DFT results

We ran RPBE//r²SCAN+rVV10 on the reaction Hf(hfac)* + F* + Hhfac(g) → Hf(hfac)2* + HF(g) at a top Hf atom (originally bonded to 6 F) on HfF4(-111) (1.78 nm² cell) (remark: not checked against measurements) and found that its reaction energy of ligand uptake is 0.67 eV.
When Ir substituting for Ti in rutile TiO2 (charge 0, spin 1/2, about C2h symmetry, nucleus: O with 3 Ti at 1.94 to 1.98 Å, 4.57 Å from the atom with the most spin, mean of 4 alike) is calculated with hybrid DFT (HSE06), the isotropic hyperfine parameter a for ¹⁷O is -0.18 MHz, the axial component of the ¹⁷O hyperfine tensor, (A∥ − A_iso)/2 is -0.42 MHz, the ¹⁷O nuclear quadrupole coupling e²Qq/h is 1.68 MHz, the η_EFG is 0.87, the site spin magnetisation (Voronoi-cell integration) is 0.002 electrons and the integrated p spin density inside the atomic PAW sphere is 0.002 electrons.
When the gas-phase reaction Rh(Me-amd)(CO) + CH4 → RhH(Me-amd)(CH3)(CO) (Me-amd: N,N'-dimethylacetamidinate) is calculated with PW6B95-D3(BJ)//ωB97X-D3(BJ) (remark: the same calculation in ωB97M-V missed its lab check on transition metals' reaction enthalpies), the molar reaction enthalpy ΔrH at T = 298 K is -7.8 kJ mol⁻¹.
We ran optB88-vdW//rev-vdW-DF2 on HF* → F* + H* on Pt(111) (remark: the same calculation in rev-vdW-DF2 missed its lab check) and found that its forward activation barrier from the adsorbed reactant is 0.77 eV and its apparent activation barrier, referenced to the gas-phase reactant is 0.58 eV.